First-principles data

[r2SCAN on HSE06 geometries] wurtzite AlN (P63mc), Ca on Al's site next to Ti on Al's site, charge -1, spin 1/2, about Cs symmetry, nucleus: Al with 4 N at 1.83 to 1.90 Å, 3.1 Å from the atom with the most spin, mean of 2 alike: e²qQ/h of ²⁷Al = -4.39 MHz, net spin within the atom's Voronoi cell = 0.005 electrons
[r2SCAN on HSE06 geometries] sapphire (Al2O3), complex of Mg replacing Al and N replacing O, charge +1, spin 1/2, about C1 symmetry, nucleus: Al with 5 O at 1.86 to 1.96 Å and 1 N at 2.06 Å, 2.06 Å from the atom with the most spin: e²qQ/h of ²⁷Al = 3.99 MHz, net spin within the atom's Voronoi cell = -0.003 electrons